Simulation summary

Compound	Method	Remark	Result
InGaP2(100) [zincblende (110)]/AgAlSe2(110) heterointerface, lattice match 2	r²SCAN+rVV10 with dielectric-dependent hybrid r²SCAN band edges	this method missed its lab check	valence band offset of InGaP2 with respect to AgAlSe2 1.00 eV; conduction band offset of InGaP2 with respect to AgAlSe2 0.12 eV
hexagonal ZnS(0001)A [4H polytype]/Sb2Te3(0001)	r²SCAN+rVV10	-	separation work 0.33 J m⁻²; closest atomic contact across the interface 2.55 Å; interface dipole potential step ΔV 0.23 eV
Au(001) deposited on CaF2(111) (fluorite type)	r²SCAN+rVV10 with HSE06 band edges	-	electron injection barrier 4.57 eV
GaAsP (43.75% P)/AlAs interface, strained to AlAs0.375P0.625 (001)	HSE06 with spin–orbit coupling	-	conduction band offset of AlAs with respect to GaAs0.5625P0.4375 -0.469 eV; valence band offset of GaAs0.5625P0.4375 with respect to AlAs 0.327 eV; computed band gap of GaAs0.5625P0.4375 1.937 eV; computed band gap of AlAs 1.794 eV